At the r²SCAN level, Ag2GeHgS4 (Pc) shows a field gradient Vzz (Hg) of 9.43 ×10²¹ V/m², a field gradient's asymmetry (Hg) of 0.98, a quadrupole coupling size (Hg) of 88.3 MHz and a highest NQR line (Hg) of 50.7 MHz.
At the r²SCAN level, B2Ca3Pt7 (R-3m) shows a field gradient Vzz (B) of -0.22 ×10²¹ V/m², a quadrupole coupling size (B) of 0.215 MHz and a highest NQR line (B) of 0.108 MHz.
At the r2SCAN+U level, FeO8OsSr4 (Cmmm) shows a field gradient Vzz (Os) of 6.29 ×10²¹ V/m², a field gradient's asymmetry (Os) of 0.12, a quadrupole coupling size (Os) of 131 MHz and a highest NQR line (Os) of 65.6 MHz.
According to r²SCAN, AuScZn (P-62m) has a field gradient Vzz (Zn) of 2.09 ×10²¹ V/m².
According to r²SCAN, Au5Ba12In (Immm) has a field gradient Vzz (In) of 6.30 ×10²¹ V/m², a field gradient's asymmetry (In) of 0.18, a quadrupole coupling size (In) of 118 MHz and a highest NQR line (In) of 19.5 MHz.
At the r²SCAN level, La2AuSn3 (Fmmm) shows a field gradient Vzz (Au) of 8.33 ×10²¹ V/m², a field gradient's asymmetry (Au) of 0.34, a quadrupole coupling size (Au) of 110 MHz and a highest NQR line (Au) of 56.1 MHz.
According to r²SCAN, MoPt2Rh5 (Pbam) has a field gradient Vzz (Pt) of -1.87 ×10²¹ V/m² and a field gradient's asymmetry (Pt) of 0.57.
At the r²SCAN level, AuCsH3N (C2/c) shows a field gradient Vzz (Au) of 16.9 ×10²¹ V/m² and a field gradient's asymmetry (Au) of 0.65.
At the r²SCAN level, PdPtGe2 (P-3m1) shows a field gradient Vzz (Pt) of -13.1 ×10²¹ V/m² and a field gradient's asymmetry (Pt) of 0.00.
At the r2SCAN+rVV10 level, IrLa3NSe (P2_1/m) shows a field gradient Vzz (Ir) of -18.3 ×10²¹ V/m², a field gradient's asymmetry (Ir) of 0.19, a quadrupole coupling size (Ir) of 362 MHz and a highest NQR line (Ir) of 182 MHz.
At the r²SCAN level, F4HgNa2 (I4_1/amd) shows a field gradient Vzz (Hg) of 27.4 ×10²¹ V/m² and a field gradient's asymmetry (Hg) of 0.00.
According to r²SCAN, Ir2PtSn3Y3 (P-62m) has a field gradient Vzz (Pt) of 7.70 ×10²¹ V/m² and a field gradient's asymmetry (Pt) of 0.00.
At the r²SCAN level, AuBaPRh (P4/nmm) shows a field gradient Vzz (Rh) of -1.30 ×10²¹ V/m² and a field gradient's asymmetry (Rh) of 0.00.
According to r²SCAN, Cu5Pd5Pt2 (C2/m) has a field gradient Vzz (Pt) of 1.57 ×10²¹ V/m² and a field gradient's asymmetry (Pt) of 0.65.
According to r²SCAN, Pd6PtSn12 (R-3) has a field gradient Vzz (Pt) of 3.36 ×10²¹ V/m² and a field gradient's asymmetry (Pt) of 0.00.
According to r²SCAN, IrPtGe4 (I41/amd) has a field gradient Vzz (Ir) of -0.81 ×10²¹ V/m², a field gradient's asymmetry (Ir) of 0.00, a quadrupole coupling size (Ir) of 16.0 MHz, a highest NQR line (Ir) of 8.00 MHz, a field gradient Vzz (Pt) of 0.67 ×10²¹ V/m² and a field gradient's asymmetry (Pt) of 0.00.
According to r2SCAN+rVV10, AuKSe3Zr (P2_1/m) has a field gradient Vzz (Au) of -6.98 ×10²¹ V/m² and a field gradient's asymmetry (Au) of 0.45.
According to r²SCAN, AuCaSe3Y (Cmcm) has a field gradient Vzz (Au) of 12.1 ×10²¹ V/m², a field gradient's asymmetry (Au) of 0.69, a quadrupole coupling size (Au) of 161 MHz and a highest NQR line (Au) of 86.4 MHz.
At the r²SCAN level, Zr3NiPt2Zn2Al (Amm2) shows a field gradient Vzz (Pt) of 36.5 ×10²¹ V/m² and a field gradient's asymmetry (Pt) of 0.10.
At the r²SCAN level, AlPt2Ti (Pmmn) shows a field gradient Vzz (Pt) of 2.01 ×10²¹ V/m² and a field gradient's asymmetry (Pt) of 0.45.
According to r²SCAN, AuGaSr (P-6m2) has a field gradient Vzz (Au) of 37.9 ×10²¹ V/m² and a field gradient's asymmetry (Au) of 0.00.
According to r²SCAN, Na4CuAuP2 (C2/m) has a field gradient Vzz (Au) of -55.2 ×10²¹ V/m², a field gradient's asymmetry (Au) of 0.33, a quadrupole coupling size (Au) of 730 MHz and a highest NQR line (Au) of 372 MHz.
At the r²SCAN level, Co4Ni8Pt (C2/m) shows a field gradient Vzz (Pt) of 3.52 ×10²¹ V/m² and a field gradient's asymmetry (Pt) of 0.34.
At the r²SCAN level, Ir2NiS4 (Fd-3m) shows a field gradient Vzz (Ir) of -7.91 ×10²¹ V/m² and a field gradient's asymmetry (Ir) of 0.13.
According to r²SCAN, MgPt2SrZn2 (P-3m1) has a field gradient Vzz (Pt) of 9.85 ×10²¹ V/m² and a field gradient's asymmetry (Pt) of 0.00.
According to r²SCAN, Mn2CoAu (P4/mmm) has a field gradient Vzz (Au) of -21.7 ×10²¹ V/m², a field gradient's asymmetry (Au) of 0.00, a quadrupole coupling size (Au) of 288 MHz and a highest NQR line (Au) of 144 MHz.
According to r2SCAN+U, CrIrO4 (P2/c) has a field gradient Vzz (Ir) of 15.0 ×10²¹ V/m² and a field gradient's asymmetry (Ir) of 0.51.
At the r²SCAN level, IrPd2Sc3 (P4/mmm) shows a field gradient Vzz (Ir) of 1.10 ×10²¹ V/m², a field gradient's asymmetry (Ir) of 0.00, a quadrupole coupling size (Ir) of 21.8 MHz, a highest NQR line (Ir) of 10.9 MHz and a field gradient Vzz (Pd) of 0.36 ×10²¹ V/m².
According to r²SCAN, AuBaGaZn2 (Imm2) has a field gradient Vzz (Au) of 28.5 ×10²¹ V/m² and a field gradient's asymmetry (Au) of 0.47.
At the r²SCAN level, La6PtRh3 (P2_1/m) shows a field gradient Vzz (Pt) of -14.2 ×10²¹ V/m² and a field gradient's asymmetry (Pt) of 0.06.
At the r2SCAN+rVV10 level, AuSbTe2 (R-3m) shows a field gradient Vzz (Au) of 2.10 ×10²¹ V/m², a field gradient's asymmetry (Au) of 0.00, a quadrupole coupling size (Au) of 27.8 MHz and a highest NQR line (Au) of 13.9 MHz.
According to r2SCAN+rVV10, Sb3Te2S (P-3m1) has a field gradient Vzz (S) of -0.07 ×10²¹ V/m², a quadrupole coupling size (S) of 0.112 MHz and a highest NQR line (S) of 0.056 MHz.